Computed values

1. B19 WIr, (100) top surface, current along [010], single crystal with fully diffuse surfaces: r2SCAN + a Boltzmann size-effect model (remark: not checked against measurements; its bulk resistivity comes from a calculation that missed its lab check) resistivity at 295 K for a film thickness of 5 nm 16.6 μΩ-cm, resistivity at 295 K for a film thickness of 10 nm 14.3 μΩ-cm, resistivity at 295 K for a film thickness of 20 nm 12.9 μΩ-cm
2. β′-CuZn, (110) top surface, current along [001], single crystal with fully diffuse surfaces: r2SCAN + a Boltzmann size-effect model (remark: not checked against measurements; its bulk resistivity comes from a calculation that missed its lab check) resistivity at 295 K for a film thickness of 5 nm 7.85 μΩ-cm, resistivity at 295 K for a film thickness of 10 nm 6.21 μΩ-cm, resistivity at 295 K for a film thickness of 20 nm 5.17 μΩ-cm
3. CaCu5 [P6/mmm], (10-10) top surface, current in that plane and perpendicular to [0001], single crystal with fully diffuse surfaces: r2SCAN + a Boltzmann size-effect model (remark: not checked against measurements; its bulk resistivity comes from a calculation that missed its lab check) resistivity at 295 K for a film thickness of 5 nm 14.7 μΩ-cm, resistivity at 295 K for a film thickness of 10 nm 11.4 μΩ-cm, resistivity at 295 K for a film thickness of 20 nm 9.49 μΩ-cm
4. Ta3AlC2 [P6_3/mmc, no. 194], (11-20) top surface, current along [1-100], single crystal with fully diffuse surfaces: r2SCAN + a Boltzmann size-effect model (remark: not checked against measurements; its bulk resistivity comes from a calculation that missed its lab check) resistivity at 295 K for a film thickness of 5 nm 90.4 μΩ-cm, resistivity at 295 K for a film thickness of 10 nm 60.0 μΩ-cm, resistivity at 295 K for a film thickness of 20 nm 42.7 μΩ-cm
5. V3B4 [Immm, no. 71], (100) top surface, current in that plane and perpendicular to [010], single crystal with fully diffuse surfaces: r2SCAN + a Boltzmann size-effect model (remark: not checked against measurements; its bulk resistivity comes from a calculation that missed its lab check) resistivity at 295 K for a film thickness of 5 nm 20.7 μΩ-cm, resistivity at 295 K for a film thickness of 10 nm 15.6 μΩ-cm, resistivity at 295 K for a film thickness of 20 nm 12.9 μΩ-cm
6. LaNi2Si [R-3m, no. 166], averaged over orientations, single crystal with fully diffuse surfaces: PBEsol + a Boltzmann size-effect model (remark: not checked against measurements; its bulk resistivity comes from a calculation that missed its lab check) resistivity at 295 K for a film thickness of 5 nm 39.0 μΩ-cm, resistivity at 295 K for a film thickness of 10 nm 31.7 μΩ-cm, resistivity at 295 K for a film thickness of 20 nm 28.0 μΩ-cm, resistivity at 295 K for a film thickness of 50 nm 25.9 μΩ-cm
7. HfIr3 [Pm-3m], (111) top surface, current in that plane and perpendicular to [10-1], single crystal with fully diffuse surfaces: r2SCAN + a Boltzmann size-effect model (remark: not checked against measurements; its bulk resistivity comes from a calculation that missed its lab check) resistivity at 295 K for a film thickness of 5 nm 19.1 μΩ-cm, resistivity at 295 K for a film thickness of 10 nm 15.0 μΩ-cm, resistivity at 295 K for a film thickness of 20 nm 12.7 μΩ-cm
8. CaNiN [P42/mmc], (111) top surface, current in that plane and perpendicular to [1-10], single crystal with fully diffuse surfaces: r2SCAN + a Boltzmann size-effect model (remark: not checked against measurements; its bulk resistivity comes from a calculation that missed its lab check) resistivity at 295 K for a film thickness of 5 nm 546 μΩ-cm, resistivity at 295 K for a film thickness of 10 nm 337 μΩ-cm, resistivity at 295 K for a film thickness of 20 nm 221 μΩ-cm
9. YNi4Si [Cmmm, no. 65], averaged over orientations, single crystal with fully diffuse surfaces, with the a axis shorter than b: r2SCAN+SOC + a Boltzmann size-effect model (remark: not checked against measurements; its bulk resistivity comes from a calculation that missed its lab check) resistivity at 295 K for a film thickness of 5 nm 27.2 μΩ-cm, resistivity at 295 K for a film thickness of 10 nm 21.4 μΩ-cm, resistivity at 295 K for a film thickness of 20 nm 18.3 μΩ-cm, resistivity at 295 K for a film thickness of 50 nm 16.5 μΩ-cm
10. Li2AgAl [F-43m, no. 216], averaged over orientations, single crystal with fully diffuse surfaces: PBEsol + a Boltzmann size-effect model (remark: not checked against measurements; its bulk resistivity comes from a calculation that missed its lab check) resistivity at 295 K for a film thickness of 5 nm 14.4 μΩ-cm, resistivity at 295 K for a film thickness of 10 nm 10.5 μΩ-cm, resistivity at 295 K for a film thickness of 20 nm 8.42 μΩ-cm, resistivity at 295 K for a film thickness of 50 nm 7.13 μΩ-cm
11. fcc Cu, (001) top surface, current along [110], single crystal with fully diffuse surfaces: r2SCAN + a Boltzmann size-effect model resistivity at 295 K for a film thickness of 5 nm 5.06 μΩ-cm, resistivity at 295 K for a film thickness of 10 nm 3.75 μΩ-cm, resistivity at 295 K for a film thickness of 20 nm 2.88 μΩ-cm
12. L12 MgAg3, (001) top surface, current in that plane and perpendicular to [100], single crystal with fully diffuse surfaces: r2SCAN + a Boltzmann size-effect model (remark: not checked against measurements; its bulk resistivity comes from a calculation that missed its lab check) resistivity at 295 K for a film thickness of 5 nm 8.19 μΩ-cm, resistivity at 295 K for a film thickness of 10 nm 5.97 μΩ-cm, resistivity at 295 K for a film thickness of 20 nm 4.63 μΩ-cm
13. Cu2TiAl [Fm-3m], averaged over orientations, single crystal with fully diffuse surfaces: r2SCAN + a Boltzmann size-effect model (remark: not checked against measurements; its bulk resistivity comes from a calculation that missed its lab check) resistivity at 295 K for a film thickness of 5 nm 26.7 μΩ-cm, resistivity at 295 K for a film thickness of 10 nm 21.0 μΩ-cm, resistivity at 295 K for a film thickness of 20 nm 18.1 μΩ-cm, resistivity at 295 K for a film thickness of 50 nm 16.4 μΩ-cm
14. LiCu2Si [Fm-3m], averaged over orientations, single crystal with fully diffuse surfaces: RPBE + a Boltzmann size-effect model (remark: not checked against measurements; its bulk resistivity comes from a calculation that missed its lab check) resistivity at 295 K for a film thickness of 5 nm 14.5 μΩ-cm, resistivity at 295 K for a film thickness of 10 nm 10.4 μΩ-cm, resistivity at 295 K for a film thickness of 20 nm 8.20 μΩ-cm, resistivity at 295 K for a film thickness of 50 nm 6.79 μΩ-cm
15. PdCd [P4/mmm, no. 123], (110) top surface, current along [001], single crystal with fully diffuse surfaces: r2SCAN + a Boltzmann size-effect model (remark: not checked against measurements; its bulk resistivity comes from a calculation that missed its lab check) resistivity at 295 K for a film thickness of 5 nm 6.37 μΩ-cm, resistivity at 295 K for a film thickness of 10 nm 4.76 μΩ-cm, resistivity at 295 K for a film thickness of 20 nm 3.72 μΩ-cm
16. half-Heusler MgNiBi [F-43m], averaged over orientations, single crystal with fully diffuse surfaces: r2SCAN+SOC + a Boltzmann size-effect model (remark: not checked against measurements; its bulk resistivity comes from a calculation that missed its lab check) resistivity at 295 K for a film thickness of 5 nm 24.2 μΩ-cm, resistivity at 295 K for a film thickness of 10 nm 18.1 μΩ-cm, resistivity at 295 K for a film thickness of 20 nm 14.9 μΩ-cm, resistivity at 295 K for a film thickness of 50 nm 12.9 μΩ-cm